Calculated properties

* AgAuF5 (C2/c): r²SCAN+rVV10 average Bader volume per Ag atom 15.2 Å3, average Bader volume per Au atom 17.1 Å3, average Bader volume per F atom 12.1 Å3
* NaLiPaI6 (P-31c): r²SCAN+rVV10 electric field gradient V_zz at Na -0.039 ×10²¹ V/m², η_Q(Na) 0.00, magnitude of the Na quadrupole coupling constant 0.098 MHz, highest ν_NQR(Na) 0.049 MHz, electric field gradient V_zz at Li -0.005 ×10²¹ V/m², η_Q(Li) 0.00